DFT results

Crystal  Method  Result
metathesis reaction TiH2F2 + AlH3 → TiH3F + AlH2F in the gas phase  ωB97X-D3(BJ)  r(Ti–H) for the bond formed in the first product 1.69 Å; MBO of the newly formed Ti–H bond in product 1 0.97; net atomic charge of Ti in the first product by Hirshfeld partitioning 0.62 e; distance between the newly bonded Al and F atoms in the second product 1.66 Å; Al-F Mayer BO (bond formed, product 2) 1.08; Hirshfeld partial charge q(Al) in the second product 0.61 e
metathesis reaction TiH3Br + BH3 → TiH4 + BH2Br in the gas phase  ωB97X-D3(BJ)  r(Ti–H) for the bond formed in the first product 1.69 Å; MBO of the newly formed Ti–H bond in product 1 0.97; net atomic charge of Ti in the first product by Hirshfeld partitioning 0.57 e; distance between the newly bonded B and Br atoms in the second product 1.89 Å; B-Br Mayer BO (bond formed, product 2) 1.34; Hirshfeld partial charge q(B) in the second product 0.15 e